Simulation summary

Q: What does transition-state theory on optB88-vdW//r2SCAN+rVV10 (no better than guessing on published processes) give for the initial uptake of methoxo(methyl)bis(methylcyclopentadienyl)hafnium after the inhibitor trimethoxy(propyl)silane (100 Pa; a layer with a one-molecule gap in each cell wherever it stays) on bare W(110) versus amorphous Si3N4 with 4.3 NH2 and 4.3 NH per nm² (precursor at 10 Pa) (remark: r2SCAN+rVV10 missed its lab check on sticking probabilities; first steps on ideal surfaces, not a film's selectivity; one patch of a glass that a learned potential made; the limits are for a further step that takes 1 s or no time; the slab has a lower form; this approach missed its lab check on selectivity)?
A: The lower limit of log10 of the uptake-rate ratio W(110)/Si3N4 at 150 °C is 2.1 and the upper end of the range of log10(rate on W(110) / rate on Si3N4) for uptake at 150 °C is 6.7.